Simulation summary

compound & space group & system & functional & remark & result \\
\hline
Ge-Si bond breaking by H2O, with assistance from NH$_{3}$, in the water-solvated GeH$_{2}$(OH)-SiH$_{3}$ cluster model of SiGe & - & with 3 extra water molecules treated explicitly, 1 mol L⁻¹ etchant, direct pathway involving no adduct & PBE0-D3(BJ)/SMD//B3LYP-D4 & this method missed its lab check; the change with temperature is unreliable; ωB97M-V's barriers for Ge and SiGe are far above those from measured etch rates & log10 of the Eyring rate per bond in s⁻¹ (80 °C, 1 mol/L of etchant) -6.6 \\
Si–F cleavage through HF-assisted water attack on Si(OH)F$_{2}$-F in aqueous solution & - & associative pathway, 3 additional explicit waters, etchant concentration 1 mol/L & ωB97M-V/C-PCM//B3LYP-D4 & this method missed its lab check & Gibbs energy of the reactant complex relative to the separated reactants (25 °C) 26.7 kJ/mol; Gibbs energy of the first transition state relative to the separated reactants (Si-O forms, 25 °C) 36.8 kJ/mol \\
the product complex of the gas-phase silylation Sc(Me-amd)3 + SiH4 → Sc(Me-amd)2(SiH3) + HMe-amd & - & singlet; HMe-amd: N,N'-dimethylacetamidine, Me-amd: N,N'-dimethylacetamidinate & r2SCAN-D4//ωB97X-D3(BJ) & not checked against measurements & enthalpy at 298 K relative to the separated reactants 65.0 kJ/mol \\
IrO$_{2}$ & P4$_{2}$/mnm & Be-on-O substitution (BeO) & r2SCAN & not checked against measurements & solution energy (against bulk Be and O2) 1.81 eV \\
alpha-quartz SiO2 & P3221 & As on Si's site next to Mg on Si's site, in its lowest form at each charge & r2SCAN & not checked against measurements & relaxation volume (charge -1, Fermi level at the valence band top) 13.5 Å³; relaxation volume (charge -1, Fermi level at the conduction band bottom) -1.4 Å³; slope of the formation energy with tensile biaxial strain in the (001) plane (charge -1, Fermi level at the valence band top) -68 meV/%; slope of the formation energy with tensile strain under uniaxial stress along [100] (charge -1, Fermi level at the valence band top, minimum over orientations) -55 meV/%; slope of the formation energy with tensile strain under uniaxial stress along [100] (charge -1, Fermi level at the valence band top, maximum over orientations) 15 meV/% \\
Ge & Fd-3m & nickel interstitial at the 30° Shockley partial, Burgers vector 1/6⟨112⟩, line along ⟨110⟩, glide plane (111), core structure: glide set, with its core atoms paired along the line, one defect per 16.1 Å of line & HSE06 on r2SCAN geometries & the same calculation in r2SCAN missed its lab check in Si; an electronic state is unsure & binding energy to the dislocation (positive if they attract, charge 0) 0.53 eV \\
HfO$_{2}$ & Pca2$_{1}$ & Ta-on-Hf substitution (TaHf), charge -1, spin 1, about C1 symmetry, nucleus: Ta with 7 O at 2.12 to 2.31 Å, part of the defect and with the most spin & PBEsol on HSE06 geometries & transition-metal guests' couplings missed their lab check; much of the isotropic part may be the PAW potential's error; the PAW potential made test molecules' isotropic parts too large; the electron may be partly the host's own; the orbital term is left out, and may be large; the isotropic part lacks core polarization & isotropic ¹⁸¹Ta hyperfine coupling a -261 MHz \\
InGaZnO$_{4}$ (amorphous, surface OH: 6.9 nm⁻²) & - & band of the O-H stretch of weakly hydrogen-bonded OH bonded to Ga and In (one mode per cell) at the reacting site after the step O-H* + SiH3(NiPr2) → O-SiH3* + HNiPr2, cell covering 1.2 square nanometres & r2SCAN+rVV10 & such values missed their lab check in r2SCAN+rVV10; one small patch, and a learned potential made the glass; the product may have lower forms & harmonic wavenumber 3673 cm-1; harmonic wavenumber with D in place of H 2674 cm-1 \\
clean p(2×2)-reconstructed Si(100) surface with asymmetric dimers & - & band of the bend of CH bonded to two C and Hf (mixed with the skeletal bend at CH bonded to two C and Hf; the 6th highest in wavenumber of 6 such; 4 modes per cell) at the reacting site after the step HfCp(NMe2)3 → Hf(C5H5)(NMe2)2* + NMe2*, cell covering 1.2 square nanometres & r2SCAN+rVV10 & not checked against measurements; the product may have lower forms & infrared intensity (per cell, field normal to the surface) 9.1 km/mol \\
aqueous conversion of [Cu(C2H6O2)(H2O)2]⁺ (distorted T-shaped, singlet, ligand bound by 1 alcohol OH, protonated at alcohol O and coordinated alcohol O) to [Cu(C2H6O2)(H2O)3]⁺ (tetrahedral, singlet, ligand bound by 1 alcohol OH, protonated at alcohol O and coordinated alcohol O) & - & balanced by liquid water; ligand, in any protonation state: ethylene glycol & ωB97M-V/SMD//B3LYP-D4 with no outer waters & not checked against measurements & standard Gibbs energy change at 25 °C 7.7 kJ/mol \\
hydroxylated rutile SnO2(110), with 4.7 terminal OH and 4.7 bridging OH per nm² & - & ordered monolayer of the silanetriol C18H40O3Si (O-H* + R-Si(OH)3 → O-Si(OH)2R* + H2O, R = octadecyl), 3.11 molecules per nm², 2 per cell & rev-vdW-DF2 & this kind of calculation missed its lab check; sensitive to the slab's thickness; the silanes aren't cross-linked & monolayer thickness (from the uncoated surface's top atom to the molecules', not counting H) 14.1 Å \\
h-BN & - & vacancy-O pair (VB–ON), at the measured lattice, charge 0, spin 1, about C2v symmetry, nucleus: N with 3 B at 1.44 to 1.46 Å, 2.37 Å from the atom with the most spin, mean of 2 alike & HSE06 & - & net p spin on the atom (in its PAW sphere) 0.033 electrons \\
cubic GaAs & - & Sb-on-Ga substitution (SbGa), charge state +1, 1 unpaired electron & r2SCAN + T-matrix & not checked against measurements; the defect's scattering is probably a little low; a charged defect's resonance can depend on the cell's size; leaves out scattering by the defect's spin or reorientation & lowest resonant phonon-scattering frequency (sharp or broad, from the scattering phase shifts) 1.4 THz \\
single Ag adatom on bare CoSi2(111), ending in a Si-Co-Si trilayer & - & - & r2SCAN+rVV10 & this method missed its lab check on metal adatoms & adsorption energy from the free atom (negative if bound) -3.436 eV \\
bixbyite In2O3 & Ia-3 & Ga on In's site next to Mo on In's site, charge +1, spin 1, on the In site with 6 O at a mean 2.18 Å and the In site with 6 O at a mean 2.19 Å, about C1 symmetry, nucleus: In with 6 O at 2.16 to 2.27 Å, 3.38 Å from the atom with the most spin & PBEsol on HSE06 geometries & not a gapped ground state in this method & quadrupole coupling eQVzz/h of ¹¹⁵In 173 MHz; net spin on the atom (in its Voronoi cell) 0.018 electrons \\
an O vacancy near the interface of SiO2 on the polar faces of GaN & - & 1.2 Å into the amorphous SiO2 from interface 1, the Ga face, (0001), of GaN against SiO2 & TASK & one site in one model; shallow levels aren't counted & stable charge with the Fermi level at the VBM of GaN 2 e; stable charge with the Fermi level at the CBM of GaN 0.00 e \\